1. As on Si sites at the (211) twin boundary in C11b MoSi<sub>2</sub>, Si-site substitution, d = 2.0 Å from the GB plane, GB area per solute 0.85 nm²: r2SCAN (remark: not checked against measurements) segregation energy relative to a substitutional site in bulk MoSi<sub>2</sub> (negative = favorable segregation) 0.07 eV